Formula; Space group; System; Method; Calculated electronic band gap [eV]
Cs2Na2HfTe4; C222; -; DFT-PBEsol; 1.96
Ti8Fe6IrPt; I4/mmm; biaxially strained by -1% in the (110) plane; DFT-HSE06; 0.00